## TaP (tantalum monophosphide) in Fm-3m, #225
optB88-vdW results
polycrystalline longitudinal sound velocity: 5.182 km/s
polycrystalline transverse sound velocity: 2.757 km/s
elastic-constant Debye temperature TD: 361.9 K

## HfTa3C4 in Pm-3m
SevenNet-0 (machine-learned potential) results
polycrystalline longitudinal sound velocity: 6.003 km/s
polycrystalline transverse sound velocity: 3.143 km/s
elastic-constant Debye temperature TD: 463.6 K

## cubic caesium lead bromide
PET-OMAD-S+D3(BJ) (machine-learned potential) results
polycrystalline longitudinal sound velocity: 2.654 km/s
polycrystalline transverse sound velocity: 1.311 km/s
elastic-constant Debye temperature TD: 129.3 K

## HgTe (mercury(II) telluride) in F-43m, #216, at the lattice parameters of CdTe
CHGNet 0.3.0 (machine-learned potential) results
polycrystalline longitudinal sound velocity: 1.990 km/s
polycrystalline transverse sound velocity: 0.326 km/s
elastic-constant Debye temperature TD: 33.42 K
experimental value: unstrained HgTe (F-43m): longitudinal speed of sound = 2.76 km/s (298 K); unstrained HgTe (zinc blende, F-43m): Debye temperature = 142 K (from elastic constants)

## ordered Sn1.5Ge1.5N4 in Imm2, #44
PBEsol results
polycrystalline longitudinal sound velocity: 7.070 km/s
polycrystalline transverse sound velocity: 4.069 km/s
elastic-constant Debye temperature TD: 594.1 K

## L12 LiAu3, at the lattice parameters of NiAu3
SevenNet-l3i5 (machine-learned potential) results
polycrystalline longitudinal sound velocity: 3.185 km/s
polycrystalline transverse sound velocity: 1.290 km/s
elastic-constant Debye temperature TD: 171.1 K

## barium zirconium lead oxide (Ba2ZrPbO6) in Fm-3m, #225
MACE-MPA-0 (machine-learned potential) results
polycrystalline longitudinal sound velocity: 5.596 km/s
polycrystalline transverse sound velocity: 3.091 km/s
elastic-constant Debye temperature TD: 407.7 K

## SnS in Fm-3m, on the lattice of PbS
PET-MAD-S 1.6 (machine-learned potential) results
polycrystalline longitudinal sound velocity: 3.978 km/s
polycrystalline transverse sound velocity: 2.332 km/s
elastic-constant Debye temperature TD: 257.3 K
experimental value: unstrained SnS (Pnma): longitudinal speed of sound = 3715 m/s (ultrasonic pulse echo), transverse speed of sound = 1701 m/s, or 1.701 km/s (ultrasonic pulse echo), Debye temperature = 198 K (from elastic constants, ultrasonic pulse echo)